1. AgFeO2, (001) film, about 10 Å thick (on the ordered crystal's own axes): optPBE-vdW net magnetic moment 0.50 μB/atom
2. MnFe4PtNi4 (space group P4mm): r²SCAN net magnetic moment 1.89 μB/atom
3. SrCoNiP2 (space group I-4m2): HSE net magnetic moment 0.37 μB/atom
4. (11-20)-oriented Ru2CoNi3 surface (space group P3m1), 3.9-Å-thick slab: HSE (remark: doubtful: the cells may be in different spin or electronic states, so their differences needn't come from the stated change) net magnetic moment 1.09 μB/atom
5. (001)-oriented Co2PtNi8 surface (space group C2/m), 10.7-Å-thick slab: GGA-PBEsol net magnetic moment 0.84 μB/atom
6. TiGaO3 (space group R3c): rVV10 net magnetic moment 0.20 μB/atom
7. FeTa2O6 (space group C2/m): sX-LDA net magnetic moment 0.44 μB/atom
8. Sr3Fe2PbO9 (space group P-3m1): r²SCAN net magnetic moment 0.53 μB/atom
9. ordered VSnS1.5Se2.5 (space group Cm): LDA net magnetic moment 0.00 μB/atom
10. V2CoNi2Si4 (space group P3m1): r²SCAN net magnetic moment 0.17 μB/atom
11. Fe3Ga, (10-10) slab, ca. 13 Å thick, outermost iron exchanged for nickel: GGA-PBEsol net magnetic moment 1.47 μB/atom
12. (010)-oriented FePd2Ni6 surface (space group C2/m), 7.1-Å-thick slab: GGA-PBEsol net magnetic moment 0.87 μB/atom
13. KAgReBr5Cl (space group P1): HSE net magnetic moment 0.33 μB/atom
14. Ti3RhCo4Ir4 (space group P2/m): LDA net magnetic moment 0.08 μB/atom
15. (11-20)-oriented TaCrB4 surface (space group P6/mmm), 4.6-Å-thick slab: GGA-PBEsol net magnetic moment 0.02 μB/atom
16. Co2PdNi (space group I-4m2), (100) surface, 5.4 Å film: r²SCAN net magnetic moment 1.28 μB/atom
17. (001)-oriented CoPd2 surface (space group I4/mmm), 11.1-Å-thick slab: HSE net magnetic moment 0.95 μB/atom
18. (11-20)-oriented Co4PtNi2 surface (space group R3m), 6.4-Å-thick slab: r²SCAN net magnetic moment 1.38 μB/atom
19. DyNiIn2 (space group Cmcm): MS-PBEl net magnetic moment 1.19 μB/atom
20. Fe2Co3PdPt (space group Cm): HISS net magnetic moment 1.92 μB/atom
21. (110)-oriented IrCo7Ni2 surface (space group C2/m), 9.8-Å-thick slab: HSE net magnetic moment 1.66 μB/atom
22. corundum-type V2O3: PBEsol+SOC net magnetic moment 0.48 μB/atom
23. ScTi3Co6Ni2 (space group R3m): GGA-PBEsol net magnetic moment 0.24 μB/atom
24. (10-11)-oriented Tl2CrF6 surface (space group P-3m1), 10.4-Å-thick slab: HISS net magnetic moment 0.22 μB/atom
25. IrCo2 (space group C2/m): GAM net magnetic moment 1.47 μB/atom
26. ilmenite NiTiO3 (space group R-3), (11-20) surface, 7.5 Å film: r²SCAN (remark: not the ground state) net magnetic moment 0.40 μB/atom
27. VFe2Pt3, (110) slab, t_film ≈ 8 Å, surface ∥ parent {110}_tet: BEEF-vdW net magnetic moment 1.11 μB/atom
28. CoNiGe, (10-10) slab, ~11 Å thick, indexed on the ordered crystal's axes: LDA net magnetic moment 0.17 μB/atom
29. Sc2MnRh3 (space group P-3m1), (11-20) surface, 8.8 Å film: AM05 net magnetic moment 0.71 μB/atom
30. (10-11)-oriented Nb7Fe6 surface (space group R-3m), 12.6-Å-thick slab: r²SCAN+rVV10 net magnetic moment 1.06 μB/atom
31. CuFeSb, (11-20) slab, ~8 Å thick: HSE net magnetic moment 1.06 μB/atom
32. Fe10SnPb (space group C2/m): r²SCAN net magnetic moment 2.11 μB/atom